formula & case & method & remark & newly formed Si–F bond distance in the product state [Å] \\
\hline
trimethylsilylated amorphous SiO2 (2.1 OSi(CH3)3 nm⁻², 2.1 OH nm⁻²) & etch step (*O)3Si(OH) + HF(g) → (*O)3SiF + H2O(g) (HF replacing OH), reaction site: Si, initial bonds to O: 1.60, 1.61, 1.62 and 1.65 Å, bond broken: 1.62 Å, cell area: 1.45 nm² & r2SCAN+rVV10 & one patch of a glass that a learned potential made; one site of one small amorphous model & 1.58 \\
H/Si(110) at a coverage of one H on every top-layer Si atom & etch step (*Si)(*SiH)2SiH + HF(g) → (*Si)(*SiH)2SiF + H2(g) (HF replacing H), simulation box with 1.25 nm² in-plane area & r2SCAN+rVV10 & - & 1.62 \\